Within vdW-DF2, TiN(111) with 1 ML NH on the next N sites and adsorbed CH3 (non-dissociative adsorption, θ = 1.08 nm⁻²) (remark: an idealized termination; at best metastable, as a reacted form is lower in r2SCAN+rVV10; a bond of the surface opens) is found to have a shortest C(adsorbate)-N(surface) bond length of 1.46 Å.